{"compound": "CoNbTe₂", "space_group": "#156", "system": "nanosheet, 2 layers", "method": "HSE06+D3(BJ)", "remark": "doubtful", "conduction band minimum below the vacuum level [eV]": 5.03}
{"compound": "AlGaSe₃", "system": "neutral aluminum on the gallium site (AlGa) in a sheet, 60-atom cell", "method": "PBEsol", "conduction band minimum below the vacuum level [eV]": 4.12}
{"compound": "AlInAs₂", "space_group": "#156", "system": "(11-20) surface, 16.6 Å film", "method": "r2SCAN", "conduction band minimum below the vacuum level [eV]": 3.82}
{"compound": "NiS2", "system": "sheet", "method": "LDA", "conduction band minimum below the vacuum level [eV]": 4.74}
{"compound": "PtK₂H₄", "space_group": "#136", "system": "(100) surface, 13.9 Å film", "method": "TM", "conduction band minimum below the vacuum level [eV]": 1.80}
{"compound": "diantimony triselenide", "system": "tellurium replacing selenium (TeSe) (site 1 of 2) in a sheet, 1 in 18", "method": "PBEsol", "remark": "doubtful: the result may have an error that comes from the set-up or the analysis", "conduction band minimum below the vacuum level [eV]": 3.96}
{"compound": "Al₂MgGeO₆", "space_group": "#15", "system": "(110) surface, 12.5 Å film", "method": "PBEsol", "conduction band minimum below the vacuum level [eV]": 4.46}
{"compound": "SiGe", "space_group": "P4122", "system": "(001) surface, 12.5 Å film, hydrogen-capped", "method": "HSE06", "conduction band minimum below the vacuum level [eV]": 3.47}